r2SCAN+rVV10 predicts that BaCd<sub>4</sub>Se<sub>2</sub>S<sub>3</sub> (P-4m2, tetragonal) has a formation energy per atom of -1.1 eV atom⁻¹.
HSE06 gives CdGeTeO<sub>6</sub> (P312, trigonal) a formation energy per atom of -1.3 eV atom⁻¹.
r2SCAN+rVV10 gives InBi (P4/nmm, tetragonal) a formation energy per atom of 0.0 eV atom⁻¹.
r²SCAN gives LuB<sub>12</sub> (Fm-3m, cubic) a formation energy per atom of -0.3 eV atom⁻¹.
r²SCAN predicts that Ca<sub>3</sub>SnO<sub>2</sub> (P6<sub>3</sub>/mmc, hexagonal) has a formation energy per atom of -2.3 eV atom⁻¹.
r²SCAN predicts that CaHf(BO<sub>3</sub>)<sub>2</sub> (R-3, rhombohedral) has a formation energy per atom of -3.2 eV atom⁻¹.
r²SCAN predicts that ScMgBe<sub>2</sub>B<sub>8</sub> (Amm2, orthorhombic) has a formation energy per atom of -0.3 eV atom⁻¹.
r²SCAN gives ThMgNi<sub>4</sub> (F-43m, cubic) a formation energy per atom of -0.3 eV atom⁻¹.
r²SCAN predicts that TmS (Fm-3m) has a formation energy per atom of -2.2 eV atom⁻¹.
r²SCAN predicts that Cs4Mg3Cl2F8 (Cmce) has a formation energy per atom of -3.2 eV atom⁻¹.
HSE06+D3 gives SrCu<sub>2</sub>O<sub>4</sub> (Fmmm, orthorhombic) a formation energy per atom of -1.2 eV atom⁻¹.
r²SCAN gives Cu2Zn3Ga (P-3m1) a formation energy per atom of 0.0 eV atom⁻¹.
r²SCAN predicts that FeZn<sub>3</sub> (R-3m, rhombohedral) has a formation energy per atom of 0.0 eV atom⁻¹.
PBEsol predicts that ScHf<sub>3</sub>Be<sub>4</sub>Ge<sub>4</sub> (P-6m2, hexagonal) has a formation energy per atom of -0.6 eV atom⁻¹.
r²SCAN gives Ag<sub>6</sub>GeO<sub>4</sub>(SO<sub>4</sub>) (I4<sub>1</sub>/amd, tetragonal) a formation energy per atom of -0.9 eV atom⁻¹.
In the lab, GaS (P63/mmc) shows a formation enthalpy of -46.4 kcal/mol, or -1.01 eV/atom (298 K, combustion calorimetry). r²SCAN predicts that GaS (R-3m, rhombohedral) has a formation energy per atom of -0.8 eV atom⁻¹.
r2SCAN+rVV10 gives Ba<sub>2</sub>Sr<sub>2</sub>AsPH<sub>2</sub> (P2<sub>1</sub>, monoclinic) a formation energy per atom of -1.1 eV atom⁻¹.
r2SCAN+rVV10 predicts that Ba<sub>3</sub>ZnTe<sub>2</sub>S<sub>3</sub> (P6<sub>3</sub>/m, hexagonal) has a formation energy per atom of -1.7 eV atom⁻¹.
r²SCAN gives ordered Cd<sub>0.5</sub>Zn<sub>0.5</sub>SiAs<sub>2</sub> (I-42m, tetragonal) a formation energy per atom of -0.2 eV atom⁻¹.
r²SCAN gives TbMgB<sub>5</sub>O<sub>10</sub> (P2<sub>1</sub>/c, monoclinic) a formation energy per atom of -2.9 eV atom⁻¹.
r²SCAN gives Sr<sub>2</sub>CaGe<sub>2</sub>N<sub>2</sub> (P2<sub>1</sub>/m, monoclinic) a formation energy per atom of -0.8 eV atom⁻¹.
r2SCAN+U predicts that BaBiFeTiO6 (Pmc21) has a formation energy per atom of -2.5 eV atom⁻¹.
r²SCAN predicts that BaY<sub>2</sub>ZrTe<sub>6</sub> (P-31m, trigonal) has a formation energy per atom of -1.6 eV atom⁻¹.
r²SCAN gives Nb<sub>4</sub>MoGaAl<sub>2</sub> (I4/mcm, tetragonal) a formation energy per atom of -0.3 eV atom⁻¹.